Computed values

compound & space group & case & theory & remark & result \\
\hline
BiSbTe$_{3}$ & No. 10 & Zr dopant on a Sb site, chemically ordered alloy, elemental reservoirs (Δμ$_{i}$ = 0 for all species) & HSE & an unsure finite-size correction; a hybrid suits this metal reservoir poorly; not checked against measurements & defect formation energy E^f for a mid-gap Fermi level -2.37 eV; favored charge state for the Fermi level at the gap center 1 e; energy of formation for net charge +1 with the electron chemical potential at the VBM -2.69 eV \\
luzonite Ga3AlAs4 & P-43m & Cl on As's site, an ordered alloy, with the pure elements as reservoirs & r2SCAN with HSE06 band edges & not checked against measurements & defect formation energy E^f for a mid-gap Fermi level 0.85 eV; favored charge state for the Fermi level at the gap center 2 e \\
orthorhombic lead zirconate & - & Se dopant on an O site, Wyckoff 4f site, coordinated by 2 Zr at an average distance of 2.05 Å, chemical potentials of the pure elemental phases & r2SCAN with HSE06 band edges & a lower state may be missing; not checked against measurements & defect formation energy E^f for a mid-gap Fermi level 4.13 eV; favored charge state for the Fermi level at the gap center 0.00 e \\
InAl3As4 & P-43m & C on In's site, an ordered alloy, with the pure elements as reservoirs & rev-vdW-DF2 with HSE06 band edges & not checked against measurements & defect formation energy E^f for a mid-gap Fermi level 4.10 eV; favored charge state for the Fermi level at the gap center 1 e \\
MgZn3Se4 & P-43m & Na on Zn's site, an ordered alloy, with the pure elements as reservoirs & r2SCAN with HSE06 band edges & not checked against measurements & defect formation energy E^f for a mid-gap Fermi level 0.26 eV; favored charge state for the Fermi level at the gap center -1 e \\
rock-salt lead selenide & No. 225 & Cr interstitial, atoms exchanged with reservoirs of the pure elements & r2SCAN+rVV10 with HSE06 band edges & a lower state may be missing; not checked against measurements & defect formation energy E^f for a mid-gap Fermi level 0.96 eV; favored charge state for the Fermi level at the gap center 1 e \\
ordered Ga$_{0.75}$Al$_{0.25}$P & No. 215 & N dopant on a P site, chemically ordered alloy, elemental reservoirs (Δμ$_{i}$ = 0 for all species) & HSE & not checked against measurements & defect formation energy E^f for a mid-gap Fermi level 0.98 eV; favored charge state for the Fermi level at the gap center 0.00 e; energy of formation for net charge 0 with the electron chemical potential at the VBM 0.98 eV \\
monoclinic As2Se3 & P21/c & Li on As's site, on the 4e site with 3 Se neighbours at a mean 2.42 Å, with the pure elements as reservoirs & rev-vdW-DF2 with HSE06 band edges & not checked against measurements & defect formation energy E^f for a mid-gap Fermi level -0.62 eV; favored charge state for the Fermi level at the gap center 0.00 e \\
ordered Ga$_{0.125}$Al$_{0.875}$N & No. 8 & K dopant on an Al site, ordered alloy, Wyckoff position 2a, coordinated by 4 N at an average distance of 1.90 Å, chemical potentials referenced to the elemental phases & r2SCAN with HSE06 band edges & a lower state may be missing; not converged with the cell's size; not checked against measurements & defect formation energy E^f for a mid-gap Fermi level 8.29 eV; favored charge state for the Fermi level at the gap center -2 e \\
rhombohedral bismuth telluride & No. 166 & Zr dopant on a Bi site, atoms exchanged with reservoirs of the pure elements & r2SCAN+rVV10 with HSE06 band edges & not checked against measurements & defect formation energy E^f for a mid-gap Fermi level -1.97 eV; favored charge state for the Fermi level at the gap center 1 e \\
cubic La2O3 & Ia-3 & interstitial Ag, with the pure elements as reservoirs & rev-vdW-DF2 with HSE06 band edges & a lower state may be missing; not checked against measurements & defect formation energy E^f for a mid-gap Fermi level 2.39 eV; favored charge state for the Fermi level at the gap center 1 e \\
stibnite antimony trisulfide & No. 62 & As interstitial, atoms exchanged with reservoirs of the pure elements & r2SCAN+rVV10 with HSE06 band edges & a lower state may be missing; not checked against measurements & defect formation energy E^f for a mid-gap Fermi level 1.38 eV; favored charge state for the Fermi level at the gap center 1 e \\
InSb (indium antimonide) & - & Se dopant on a Sb site, atoms exchanged with reservoirs of the pure elements & rev-vdW-DF2 with HSE06 band edges & an unsure finite-size correction; not checked against measurements & defect formation energy E^f for a mid-gap Fermi level -0.79 eV; favored charge state for the Fermi level at the gap center 1 e \\
rhombohedral germanium telluride & - & Pt interstitial, atoms exchanged with reservoirs of the pure elements & rev-vdW-DF2 with HSE06 band edges & a lower state may be missing; not checked against measurements & defect formation energy E^f for a mid-gap Fermi level 0.83 eV \\
magnesium aluminate spinel & - & Ca dopant on a Mg site, atoms exchanged with reservoirs of the pure elements & rev-vdW-DF2 with HSE06 band edges & not checked against measurements & defect formation energy E^f for a mid-gap Fermi level 0.69 eV; favored charge state for the Fermi level at the gap center 0.00 e \\
ordered Ga$_{0.5}$Al$_{0.5}$Sb & No. 115 & Cl dopant on a Sb site, chemically ordered alloy, elemental reservoirs (Δμ$_{i}$ = 0 for all species) & r2SCAN+rVV10 with HSE06 band edges & not checked against measurements & defect formation energy E^f for a mid-gap Fermi level 0.34 eV; favored charge state for the Fermi level at the gap center 2 e \\